Simulation summary

A surface Ru atom (bonded to H and 9 Ru; level with the adsorbate-free surface's top heavy atom; one of 3 alike) beside reacted HBr (split into Br (on Ru) and H (on Ru)) on pristine Ru(0001) (0.99 nm⁻² coverage) was studied in r2SCAN ΔSCF on r2SCAN+rVV10 geometries (remark: other products may be lower), where its Ru 3d5/2 binding energy (referenced to the Fermi level, calibrated to one measured line) equals 279.68 eV, its Ru 3d5/2 BE shift from the substrate signal equals -0.31 eV, its initial-state component of the Ru 3d5/2 binding energy shift with respect to the substrate line equals -0.24 eV and its final-state relaxation term in BE(Ru 3d5/2) − BE(substrate Ru 3d5/2) equals -0.07 eV.